DFT results

formula, symmetry, system, theory, remark, result
β-Na₂U₂O₇, -, -, r2SCAN, has imaginary modes, most imaginary phonon frequency -28 cm-1; highest phonon frequency 888 cm-1; highest longitudinal phonon frequency at gamma 885 cm-1
K4Ru2OCl10, I4/mmm, -, r2SCAN+rVV10, -, energy above hull 0.0 meV/atom; cohesive energy 3.55 eV/atom; density 2.89 g/cm³
full-Heusler Fe₂NbAl, -, at 600 K, r2SCAN, -, cubic forces at classical thermal displacements percent of harmonic 13; four phonon percent of heat carrying phonons scattering 10; tunnelling percent of conductivity 0.00
Li₃NbO₄, P2/c, -, r2SCAN, -, electronic permittivity 3.79; ionic permittivity 17.0; refractive index 1.95; birefringence 0.198; reflectance below the gap 0.103; electronic polarisability 8.54 Å³ per formula unit
BaSrMgS₃, Pnma, at 600 K, r2SCAN+rVV10, -, lattice thermal conductivity 1.2 W/(m K); isotopically pure lattice thermal conductivity 1.2 W/(m K); lattice thermal conductivity in 100 nm grains 1.0 W/(m K); lattice thermal diffusivity 0.78 mm²/s; isochoric heat capacity 1.57 MJ/(m³ K); heat capacity weighted anharmonic linewidth percent of frequency 4.4
KAu(NO₃)₄, P2₁/c, -, r2SCAN, -, energy of formation -0.47 eV/atom
Cu₂CdSnTe₂S₂, Fmm2, at 300 K, r2SCAN+rVV10, -, lattice thermal conductivity 3.5 W/(m K); isotopically pure lattice thermal conductivity 3.5 W/(m K); lattice thermal conductivity in 100 nm grains 1.9 W/(m K); lattice thermal diffusivity 2.2 mm²/s; isochoric heat capacity 1.57 MJ/(m³ K); heat capacity weighted anharmonic linewidth percent of frequency 2.7
ZnAl₂B₂₈, P1, -, r2SCAN with spin–orbit coupling, "The undoped crystal's own electrons and holes change the coefficient by 10 μV/K or more up to 10¹⁹ per cm³ at 900 K, and the second set's often at heavier doping and lower temperature too. Those values hang on the gap, and on giving electrons and holes the same relaxation time. r2SCAN usually makes a gap too narrow. HSE06 gives these bands a gap of 1.27 eV", "undoped conductivity over relaxation time (best conducting, 600 K) 0.0043 ×10¹⁸ per Ω m s; undoped conductivity over relaxation time (best conducting, 900 K) 0.099 ×10¹⁸ per Ω m s; undoped conductivity over relaxation time (second, 600 K) 0.0031 ×10¹⁸ per Ω m s; undoped conductivity over relaxation time (second, 900 K) 0.072 ×10¹⁸ per Ω m s; undoped conductivity over relaxation time (third, 600 K) 0.0015 ×10¹⁸ per Ω m s; undoped conductivity over relaxation time (third, 900 K) 0.038 ×10¹⁸ per Ω m s"
MnC12N4H8Se2Cl2, P-1, -, HSE06, -, electronic permittivity 3.40; refractive index 1.84; birefringence 0.423; reflectance below the gap 0.088; electronic polarisability 37.1 Å³ per formula unit
MgZn₃S₄, Pm, -, r2SCAN, -, mean on site force constant (Mg) 125 N/m; mean on site force constant (Zn) 106 N/m; mean on site force constant (S) 148 N/m
Ba₂RuH₆, Fm-3m, electrons in the conduction band, HSE06 with spin–orbit coupling, -, Seebeck coefficient at 900 K (doping 1e+18 per cm³) -780 μV/K; Seebeck coefficient at 900 K (doping 1e+19 per cm³) -582 μV/K; Seebeck coefficient at 900 K (doping 1e+20 per cm³) -383 μV/K; Seebeck coefficient at 900 K (doping 1e+21 per cm³) -182 μV/K
SrCuScTe2S, Cmcm, electrons, r2SCAN with spin–orbit coupling, "The undoped crystal's own electrons and holes change the coefficient by 10 μV/K or more up to 10¹⁸ per cm³ at 600 K and up to 10¹⁹ at 900 K, and the second set's often at heavier doping and lower temperature too. Those values hang on the gap, and on giving electrons and holes the same relaxation time. r2SCAN usually makes a gap too narrow. HSE06 gives these bands a gap of 0.90 eV", Seebeck coefficient at 600 K (doping 1e+18 per cm³) -385 μV/K; Seebeck coefficient at 600 K (doping 1e+19 per cm³) -317 μV/K; Seebeck coefficient at 600 K (doping 1e+20 per cm³) -146 μV/K; Seebeck coefficient at 600 K (doping 1e+21 per cm³) -57 μV/K